Co4Cr3Fe (Fmm2, no. 42) by DFT (PBEsol) => density of states within about 0.4 eV of the Fermi level 1.058 states/eV per atom, energy of mixing from CrCo and FeCo in the Pmma structure -41.47 meV/atom
Ta2WN3 (P31m), Mo substituting for Ta, 1 in 12 by DFT (r2SCAN) (remark: doubtful: the cells may differ in a second way, such as a distortion that only some of them made, so their differences needn't come from the stated change) => density of states within about 0.4 eV of the Fermi level 0.397 states/eV per atom
Nb8V (I4/mmm, no. 139), neutral missing niobium atom (14-fold site), 27-atom cell by DFT (PBEsol) => density of states within about 0.4 eV of the Fermi level 1.355 states/eV per atom
Ir3Cu (P4/mmm), Rh substituting for Ir (next to 12 Ir), 16.7% Rh by DFT (PBEsol) => density of states within about 0.4 eV of the Fermi level 0.905 states/eV per atom
Mo7Nb (P4/mmm, no. 123) by mTASK => density of states within about 0.4 eV of the Fermi level 0.461 states/eV per atom
BaAg2IrF8 (P2/m), neutral Li interstitial, 36-atom cell by vdW-DF-cx => density of states within about 0.4 eV of the Fermi level 0.436 states/eV per atom, spin polarisation near the Fermi level -29.05 %, net spin moment of the cell 1.947 μB, largest spin moment on one atom 0.514 μB
AlMo5PtRu (Pmm2, no. 25), silver atom occupying a platinum lattice site, 1 in 4 by DFT (r2SCAN) => density of states within about 0.4 eV of the Fermi level 0.580 states/eV per atom
C2PSV4 (P-6m2, no. 187), neutral sulfur-on-carbon antisite defect, 32-atom cell by hybrid DFT (HSE06) => density of states within about 0.4 eV of the Fermi level 0.446 states/eV per atom
BCa2N (C2/m, no. 12), neutral missing calcium atom (3-fold site), 24-atom cell by DFT (r2SCAN) => density of states within about 0.4 eV of the Fermi level 0.310 states/eV per atom
Al15GeTi8 (C2, no. 5) by DFT (LDA) => density of states within about 0.4 eV of the Fermi level 0.487 states/eV per atom
C3Si2Ta (Cm, no. 8), tungsten atom occupying a tantalum lattice site (site 2 of 2), 1 in 6 by OFR2 => density of states within about 0.4 eV of the Fermi level 0.251 states/eV per atom
OSc4 (C2/c, no. 15), lutetium atom occupying a scandium lattice site (14-fold site), 1 in 24 by DFT (PBEsol) => density of states within about 0.4 eV of the Fermi level 1.352 states/eV per atom